Calculations on a sheet of Bi2Te3 with HSE yield a calculated widest gap near the Fermi level of 1.655 eV and a calculated gap between filled and empty levels of 1.655 eV.